DFT results

r2SCAN+rVV10 run on orthorhombic zinc diselenite [No. 60] finished: theoretical band gap = 3.5 eV
r²SCAN run on hexagonal Zr3B4N [No. 187], (10-12) facet finished: surface energy σ = 3.1 J/m^2
Boltzmann equation in PET-MAD, on a structure that the potential relaxed and DFT didn't run on orthorhombic MgBe2Cl6 [No. 60], temperature: 300 finished: relative coherence contribution to the lattice thermal conductivity at 300 K (BTE, machine-learned potential) = 28.89 %, four-phonon scattering fraction for heat-carrying phonons at 300 K (BTE, MLIP) = 10.9 %, MLIP-BTE mean free path Λ50 at 50% thermal conductivity accumulation at 300 K = 7.0 nm, κL along a at 300 K (MLIP, BTE) = 0.91 W m⁻¹ K⁻¹, κph,b (300 K, MLIP + BTE) = 0.97 W m⁻¹ K⁻¹, κL,c(300 K) from MLIP + phonon BTE = 1.51 W m⁻¹ K⁻¹
HSE06+D3 run on rhombohedral PTeI [No. 160] finished: theoretical smallest direct band-gap energy Eg,dir = 1.26 eV, theoretical Eg (with SOC) = 0.75 eV, density = 5.70 g cm⁻³, energy above the convex hull of competing phases = 127 meV per atom